[r²SCAN+D3(BJ)] Cl2YZr [R3m, rhombohedral], two-dimensional structure, 2 layers: computed band gap = 0.00 eV
[PBE] (010) GePtSiTi surface [Pmc21, orthorhombic], 6.5 Å film: average distance from each atom to its closest neighbor = 2.485 Å, vertical distance between the film's topmost and bottommost nuclei = 4.886 Å, separation of the closest pair of atoms = 2.358 Å
[SevenNet-l3i5 (machine-learned potential)] Si4TiZr [Amm2, orthorhombic]: enthalpy of formation = -0.63 eV atom⁻¹
[LDA] As6Re4S3 [R3m, rhombohedral], point defect Nb_Re (next to 3 As, 3 Re and 3 S), 1 in 8: density of electronic states g(E) within roughly 0.4 eV on either side of the Fermi level = 0.280 states/eV per atom
[PBEsol] Ga3Al5Sb7As [P1] (remark: doubtful: it includes the strain energy of another functional's geometry): enthalpy of formation = -0.14 eV atom⁻¹
[PBE+U] Cu2GaInO4 [P-3m1, trigonal], point defect Pt_Cu, 1 in 8: total spin moment m_s of the cell = 0.995 Bohr magnetons, maximum local spin moment = 0.357 Bohr magnetons
[MACE-MPA-0 (machine-learned potential)] CoPtNiAl3 [C2/m]: isotropic shear modulus μ (Hill approximation) = 51.21 GPa, VRH Young's modulus = 140.5 GPa, Voigt-Reuss-Hill Poisson ratio ν_VRH = 0.371, polycrystalline longitudinal sound velocity = 5.430 km/s, aggregate shear-wave velocity V_S = 2.457 km/s, Debye temperature derived from elastic moduli = 352.2 K
[SevenNet-l3i5 (machine-learned potential)] MoO6W [P4cc, tetragonal]: volume per atom = 14.4 Å3/atom